Simulation summary

Hf4Ti2C3Sb3 (C2/c) by DFT-r2SCAN => dNN(Ti–C) 2.21 Å, dNN(Hf–C) 2.27 Å, dNN(Ti–Sb) 2.94 Å
iron diboride (Pnma) by DFT-r2SCAN => principal EFG component Vzz at the Fe site -1.60 ×10²¹ V/m², quadrupole asymmetry parameter for iron 0.81, principal EFG component Vzz at the B site -0.80 ×10²¹ V/m², quadrupole asymmetry parameter for boron 0.19, size of the B NMR quadrupolar coupling CQ 0.786 MHz, maximum boron nuclear quadrupole resonance (NQR) frequency 0.396 MHz
NaTeBr4 (Cccm) by r²SCAN+rVV10 => mean Bader charge on sodium atoms 0.87 e, mean Bader charge on tellurium atoms 1.02 e, mean Bader charge on bromine atoms -0.47 e
InAl7N8 (Cm) by DFT-r2SCAN => me* 0.30 m_e